Computed values

HSE06 gives Mg3O8SnZn3 in C2/m an E_f of -2.01 eV atom⁻¹.
PBEsol predicts that Co6MgP4 in P-6m2 has an E_f of -0.74 eV atom⁻¹.
vdW-DF3-opt2 gives MoNNb in P4/nmm an E_f of -0.94 eV atom⁻¹.
MACE-MPA-0 (machine-learned potential) gives AsC2Hf4In in P-6m2 an E_f of -0.87 eV atom⁻¹.
vdW-DF-cx gives Al2CuNi4Zn in Cmmm (remark: doubtful: it includes the strain energy of another functional's geometry) an E_f of -0.46 eV atom⁻¹.
PBEsol predicts that Al2NbNi in Pmmn has an E_f of -0.37 eV atom⁻¹.
SevenNet-0 (machine-learned potential) predicts that CrRe3Fe2Al2 in Fmmm (remark: doubtful: it relaxed to a cell whose proportions differ from the given one's by over 8%) has an E_f of -0.13 eV atom⁻¹.
LDA predicts that Nb2MnRu in Fm-3m has an E_f of -0.13 eV atom⁻¹.
PBEsol predicts that Zr3InB4 in Pmmm has an E_f of -0.81 eV atom⁻¹.
r²SCAN predicts that AlAs6Ga4Sc in P3m1 has an E_f of -0.57 eV atom⁻¹.
r2SCAN-L predicts that N2TiY in R-3m has an E_f of -1.80 eV atom⁻¹.
LDA gives Al2As3BiGa2 in R3m an E_f of -0.27 eV atom⁻¹.